DFT results

Task: estimate the hybrid DFT (HSE06) result for TaNiB in Cmcm.
Answer: DOS near EF (about ±0.2 eV) 0.230 states/eV per atom

Q: What does DFT (r2SCAN) give for TaWNb2P4 in Fmm2?
A: The heat of formation is -0.93 eV atom⁻¹.

Task: estimate the DFT-LDA result for half-Heusler HfPdSn in F-43m (-1.2% biaxial strain in the (111) plane).
Answer: theoretical bandgap energy 0.36 eV

Q: What does DFT-LDA give for CdBe3S3Se in Pmm2 (+1.5% uniaxial strain along [100])?
A: The strain energy is 1.404 meV/atom and the applied uniaxial stress (σ > 0 for tension) is 1.786 GPa.

Q: What does DD-RSH-CAM give for HfZrTiS6 in Cm (-2.4% uniaxial strain along [010])?
A: The theoretical bandgap energy is 1.25 eV.

Q: What does r²SCAN+D3(BJ) give for Hf2ZrVN4 in Pmmm (on the lattice of Hf2ZrTiN4)?
A: The DOS near EF (about ±0.2 eV) is 0.289 states/eV per atom, the spin polarization near the Fermi level is 2.56 % and the maximum atom-resolved spin moment is 1.926 Bohr magnetons.

Task: estimate the DFT (r2SCAN) result for Ta2VCo2Ru in C2/m.
Answer: lowest q = 0 optical phonon frequency ν_opt (minus sign if imaginary) 83.17 1/cm

Task: estimate the evGW@r²SCAN result for Ba2InO3Br in P4/nmm (+2% biaxial strain in the (001) plane, other dimensions held).
Answer: theoretical bandgap energy 3.48 eV

Task: estimate the rVV10 result for Bi3InS6 in R3m (+4.5% biaxial strain in the (0001) plane, other dimensions held).
Answer: strain energy 36.49 meV/atom and average in-plane normal stress (+ tensile, − compressive) 4.553 GPa

Task: estimate the hybrid DFT (HSE06) result for CsAuCdTe2 in Cmme.
Answer: lattice parameter a 7.158 angstrom, cell length b 15.14 angstrom, c-axis lattice parameter 7.059 angstrom, calculated density 6.057 g/cm^3 and mean NN distance 2.940 angstrom

Task: estimate the DFT-LDA result for ordered Ta0.5Nb0.5OBr2I in Cm (remark: doubtful: it includes the strain energy of another functional's geometry).
Answer: formation energy referenced to the C2/m phases of NbOBr2I and TaOBr2I -0.061 meV/atom

Task: estimate the DFT (PBEsol) result for SbTe in I4/mmm.
Answer: average volume per atom 30.5 Å³ per atom

Task: estimate the GAM result for Sc2InAl3N6 in P-3m1 (+1.6% biaxial strain in the (0001) plane).
Answer: average volume per atom 10.6 Å³ per atom

Task: estimate the r²SCAN+rVV10 result for Pd3Zn in Pm-3m (+1.5% biaxial strain in the (001) plane).
Answer: DOS near EF (about ±0.2 eV) 0.992 states/eV per atom and average Fermi velocity 3.651 10⁵ m/s

Task: estimate the CHGNet 0.3.0 (machine-learned potential) result for Bi2VSbO8 in I-4 (at 5 GPa).
Answer: average volume per atom 13.0 Å³ per atom

Task: estimate the PET-OMAD-S (machine-learned potential) result for ordered Hg0.75Zn0.25Se0.25Te0.75 in R3m.
Answer: lowest q = 0 optical phonon frequency ν_opt (minus sign if imaginary) 15.12 1/cm

Task: estimate the SG4 result for W2TiMoSi4 in Pm (remark: doubtful: it includes the strain energy of another functional's geometry).
Answer: heat of formation -0.43 eV atom⁻¹

Q: What does DFT (r2SCAN) give for HfRu2Sb2 in I4/mmm (remark: without LO-TO splitting)?
A: The maximum zone-center phonon frequency (no LO-TO splitting) is 278 1/cm.

Task: estimate the optB88-vdW result for ordered IrBiTe0.25Se0.75 in R3 (remark: without LO-TO splitting).
Answer: maximum zone-center phonon frequency (no LO-TO splitting) 195 1/cm

Q: What does PET-MAD-S 1.6 (machine-learned potential) give for Ge2SnS2Te in P3m1?
A: The elastic constant C44 is 28.65 GPa, the Poisson's ratio (Hill) is 0.225, the longitudinal wave speed cL in a polycrystal is 3.270 km/s, the polycrystalline shear wave velocity is 1.947 km/s and the Debye temperature ΘD from the average sound velocity is 218.8 K.

Q: What does hybrid DFT (HSE06) give for ScLa2Al2 in Cmmm?
A: The theoretical bandgap energy is 0.00 eV.

Q: What does hybrid DFT (HSE06) give for SrCa5O6 in C2/m (-0.5% biaxial strain in the (001) plane)?
A: The theoretical minimum vertical band gap is 5.472 eV.

Q: What does WC give for ZnAl2GeN4 in I-42m (remark: doubtful: it includes the strain energy of another functional's geometry)?
A: The heat of formation is -0.87 eV atom⁻¹.

Task: estimate the DFT (PBEsol) result for B4PAsSb2 in Pmm2 (at 3 GPa) (remark: without LO-TO splitting).
Answer: maximum zone-center phonon frequency (no LO-TO splitting) 715 1/cm